Computed values

We ran PBEsol+DMFT on the (11-20) surface of Pd2AuSi4 [R-3m] (9.7 Å film) and found that its largest persistent d-electron local moment in the paramagnet is 0.024 μB, its largest instantaneous d-electron local moment is 0.786 μB and its m*/m_band is 1.007. When the Rh_Zn defect in monoclinic Ag2ZnSiO4 [Pc, #7] (1 in 4) is calculated with PBEsol, the net spin magnetic moment per cell is 2.926 μB. When hexagonal Ti6MnP2 [P-62m, #189] is calculated with PBEsol, the formation energy is -0.80 eV atom⁻¹. When the Zr_Hf defect in trigonal HfMoGe [P31m, #157] (1 in 9) is calculated with HSE06, the substitutional energy is -0.14 eV. When tetragonal Li2PbGeSe4 [I-42m, #121] is calculated with PBEsol, the ΘD (elastic) is 206.3 K. When the tetragonal Au4Ag3Al(110) surface [P4/mmm, #123] (10.5 Å film) is calculated with HSE06 (remark: doubtful: it includes the strain energy of another functional's geometry), the γ_surf is 0.87 J/m^2. When the Fe_Ge defect in cubic Cr3Ge [Pm-3n, #223] (1 in 8) is calculated with r2SCAN, the substitutional energy is 1.05 eV. When a sheet of Sb2SSeTe [C2/m] (1 layer) is calculated with LDA, the cleavage energy is 0.24 J/m^2. We ran optB88-vdW on the Cd_Pd defect (site 4 of 4) in tetragonal Pd9ZnBi2 [P4/mmm, #123] (11.1% Cd) and found that its electronic DOS in a window of about ±0.4 eV centered on the Fermi energy is 0.479 states/eV per atom. When the Rh_Co defect (site 1 of 3) in orthorhombic Co5Ni3 [Cmmm, #65] (1 in 20) is calculated with r2SCAN, the a is 6.973 Å, the lattice constant b is 7.129 Å, the cell length c is 3.470 Å, the average nearest-neighbor distance at the 12-coordinate dopant site is 2.527 Å and the relative change in mean atomic volume is 1.265 %. We ran rev-vdW-DF2 on orthorhombic Mg6Ir [Cmcm, #63] and found that its electronic DOS in a window of about ±0.4 eV centered on the Fermi energy is 0.430 states/eV per atom. When the Mo_Hf defect (14-fold site) in trigonal Hf6CoP2 [P31m, #157] (1 in 18) is calculated with PBEsol, the substitutional energy is 0.43 eV. When RhCo7 [P-6m2] is calculated with r2SCAN-L, the electronic DOS in a window of about ±0.4 eV centered on the Fermi energy is 0.928 states/eV per atom, the spin polarization around the Fermi energy is -53.27 % and the maximum spin magnetic moment on a single atom is 1.730 μB. We ran rVV10 on the (110) surface of UAu2Al2 [Cmme] (4.3 Å film) (remark: not the ground state; doubtful: it includes the strain energy of another functional's geometry) and found that its γ_surf is 1.29 J/m^2. When a 2D form of orthorhombic FeGeOSe [Pca21, #29] (2 layers) is calculated with rVV10 (remark: not the ground state; doubtful: the cells may differ in a second way, such as a distortion that only some of them made, so their differences needn't come from the stated change), the maximum spin magnetic moment on a single atom is 3.296 μB. When the trigonal CsPbTlCl6(11-20) surface [P312, #149] (3.6 Å film) is calculated with PBEsol, the valence band maximum below the vacuum level is 6.73 eV.